{"formula": "KGeB₃", "sg": "R3̄m, no. 166", "xc": "r²SCAN", "modulus of rigidity [GPa]": 78, "modulus of elasticity [GPa]": 183}
{"formula": "Sc₂RuN", "sg": "I4mm, no. 107", "xc": "r²SCAN", "modulus of rigidity [GPa]": 73, "modulus of elasticity [GPa]": 192}
{"formula": "BeCr₂S₄", "sg": "Fd3̄m, no. 227", "xc": "r²SCAN", "modulus of rigidity [GPa]": 59, "modulus of elasticity [GPa]": 148}
{"formula": "stoiberite (Cu₅V₂O₁₀)", "xc": "r2SCAN+U", "modulus of rigidity [GPa]": 38, "modulus of elasticity [GPa]": 91}
{"formula": "Rb₁₂Th₆Se₁₉", "sg": "Cm, no. 8", "xc": "r2SCAN+rVV10", "modulus of rigidity [GPa]": 14, "modulus of elasticity [GPa]": 35}
{"formula": "Be15AlC8", "sg": "F-43m", "xc": "r²SCAN", "modulus of rigidity [GPa]": 186, "modulus of elasticity [GPa]": 426}
{"formula": "Nb₆AuIn", "sg": "Pm3̄, no. 200", "xc": "r²SCAN", "modulus of rigidity [GPa]": 48, "modulus of elasticity [GPa]": 131}
{"formula": "Ag4Pd4Au2Po4Te7", "sg": "R-3m", "xc": "r2SCAN+rVV10", "modulus of rigidity [GPa]": 13, "modulus of elasticity [GPa]": 36}
{"formula": "PbAs₂O₆", "sg": "P3̄1m, no. 162", "xc": "r2SCAN+rVV10", "modulus of rigidity [GPa]": 63, "modulus of elasticity [GPa]": 164}
{"formula": "AlWO₄", "sg": "Pmn2₁, no. 31", "xc": "GGA-PBEsol", "modulus of rigidity [GPa]": 71, "modulus of elasticity [GPa]": 179}
{"formula": "α-BiB3O6", "sg": "C2", "xc": "r²SCAN", "modulus of rigidity [GPa]": 32, "modulus of elasticity [GPa]": 79}
{"formula": "spinel cobalt rhodium oxide", "xc": "r2SCAN+U", "modulus of rigidity [GPa]": 61, "modulus of elasticity [GPa]": 167}
{"formula": "vanadium dioxide fluoride (VO₂F)", "sg": "Cc, no. 9", "xc": "r²SCAN", "modulus of rigidity [GPa]": 30, "modulus of elasticity [GPa]": 68}
{"formula": "Ti₅BeSb₃", "sg": "P6₃/mcm, no. 193", "case": "spin polarization neglected", "xc": "r2SCAN+rVV10", "modulus of rigidity [GPa]": 89.6, "modulus of elasticity [GPa]": 218}
{"formula": "NaInSe₂", "sg": "R3̄m, no. 166", "xc": "r2SCAN+rVV10", "modulus of rigidity [GPa]": 29, "modulus of elasticity [GPa]": 71}
{"formula": "Li₁₆Cu₅Al₁₁", "sg": "I4̄3m, no. 217", "xc": "r²SCAN", "modulus of rigidity [GPa]": 41, "modulus of elasticity [GPa]": 98}